Q: What does r2SCAN+rVV10 give for zinc orthotitanate (R-3)?
A: The formation energy per atom is -2.35 eV atom⁻¹.
Experiment gives Zn2TiO4 (Fd-3m) a formation enthalpy of -2.435 eV/atom (298 K).

Task: estimate the DFT (r2SCAN) result for Cu4InGa11As8S8 (P-4m2).
Answer: formation energy per atom -0.55 eV atom⁻¹

Task: estimate the r2SCAN+rVV10 result for Sn(SO4)(SeO4) (P-3).
Answer: formation energy per atom -1.21 eV atom⁻¹

Task: estimate the r2SCAN+rVV10 result for Cu2ZnSiTe4 (Pmn21).
Answer: formation energy per atom -0.20 eV atom⁻¹